Computed values

LaSbOSe2 in P4/nmm; r2SCAN+rVV10; exfoliation energy: 29.5 meV/Å²; exfoliation energy without the dispersion term: 13.1 meV/Å²